Calculated properties

r²SCAN+D4 predicts that Te7SCl2 in Cm has a theoretical density of 4.54 g/cm³ and a decomposition energy (negative if stable) of 74 meV atom⁻¹.